{"compound": "amorphous Al2O3 with 7.2 OH/nm²", "system": "reaction O-H* + Hf(NMe2)4 → O-Hf(NMe2)3* + HNMe2 (Hf(NMe2)4 = tetrakis(dimethylamido)hafnium) at a full inhibitor layer of ethanol (bound by EtOH + OH* → C2H5O* + H2O; 5.4 per nm²), less one molecule per cell,, A = 1.11 nm² per cell", "method": "r²SCAN+rVV10", "remark": "not checked against measurements; one patch of a glass that a learned potential made; the slab has a lower form", "reaction energy from the separated reactants to the adsorbed products [eV]": -0.26, "energy of the separated products relative to the separated reactants [eV]": 0.35}
{"compound": "aqueous cleavage of the Si-F bond of Si(OH)3-F by HO2⁻ (keeping its O-O bond)", "system": "plus 3 explicit H2O, etchant conc. 1 M, proceeding associatively", "method": "r²SCAN-D4/SMD//B3LYP-D4", "remark": "this method missed its lab check", "activation free energy at 25 °C (largest rise from the reactants or any earlier minimum) [kJ/mol]": 33.2, "per-bond log10 TST rate (rate in s⁻¹) for 1 M etchant at T = 25 °C": 7.0}
{"compound": "monoclinic ordered In0.125Al0.875N", "space_group": "Cm", "system": "point defect Cd_Al, ordered alloy, Wyckoff position 2a, coordinated by 4 N at an average distance of 1.91 Å, chemical potentials referenced to the elemental phases", "method": "r²SCAN with HSE06 band edges", "remark": "not converged with the cell's size; not checked against measurements", "E_form (EF at midgap) [eV]": 4.72, "ground-state defect charge for EF − EV = Eg/2 [e]": -1}
{"compound": "isolated slab with 10 metal-atom layers built from bulk ferroelectric Pca21 ZrO2 in the (111) orientation", "system": "polarization along c, 1 OH⁻ adsorbed on the positive surface and 1 H⁺ on the negative surface per 46 Å² cell", "method": "r²SCAN+rVV10", "remark": "not checked against measurements", "cation interlayer distance d_1,2, counted from the positive polar face [Å]": 2.976, "cation interlayer distance d_2,3, counted from the positive polar face [Å]": 2.958, "cation interlayer distance d_3,4, counted from the positive polar face [Å]": 2.962, "cation interlayer distance d_4,5, counted from the positive polar face [Å]": 2.964, "cation interlayer distance d_5,6, counted from the positive polar face [Å]": 2.965, "cation interlayer distance d_6,7, counted from the positive polar face [Å]": 2.964}
{"compound": "H-covered GaN(0001) with a 2×2 N-adatom reconstruction", "system": "reaction H(g) + H* → H2(g) (abstraction by a radical) at a surface N adatom, A = 1.05 nm² per surface cell", "method": "RPBE//r²SCAN+rVV10", "remark": "not checked against measurements", "adsorption energy before reaction (negative if bound) [eV]": 0.05, "overall reaction energy, from separated reactants to separated products [eV]": 0.08, "reaction energy from separated reactants to adsorbed products, before desorption [eV]": 0.08, "ΔE_des of the gaseous product [eV]": -0.01}
{"compound": "MoOCl2/Mo(111)", "method": "detailed balance with unit sticking on optB88-vdW//rev-vdW-DF2", "remark": "the same calculation in rev-vdW-DF2 missed its lab check on binding energies", "log10 of the desorption rate constant in s⁻¹ at 200 °C": -49.0, "log10 of the desorption rate constant in s⁻¹ at 300 °C": -37.1, "log10 of the desorption rate constant in s⁻¹ at 400 °C": -28.9}
{"compound": "thermal ALD of RhSi on Si-terminated MnP-type RhSi(011) (axes b < a < c) from Rh(CH2CHCH2)(CO)2, then SiH4", "system": "doses: 10 Pa for 2 s then 100 Pa for 10 s, with 5 s purges", "method": "a mean-field microkinetic model on RPBE//rev-vdW-DF2 (worse than guessing on published processes)", "remark": "this model missed its lab check; growth from the precursor alone may be false; the model has no sink for the precursor's carbon, so any that stays limits growth; a dose's limit may be the assumed depth at some temperatures", "lower bound of the atomic layer deposition temperature window, scanned over 50–400 °C [°C]": 150}
{"compound": "AlN", "system": "Vac_Al-Vac_N, lowest formation energy configuration for each q", "method": "DD-r²SCAN", "remark": "not checked against measurements", "algebraically smallest eigenvalue of Pij, the elastic dipole tensor, in the -1 charge state with EF at the valence-band edge (positive if the crystal expands) [eV]": -2.4, "middle eigenvalue of the elastic dipole tensor, charge state -1, EF at the valence band maximum (positive for lattice expansion) [eV]": 10.9, "largest elastic dipole eigenvalue at charge -1, Fermi energy at the valence-band maximum (positive if the lattice expands) [eV]": 11.2}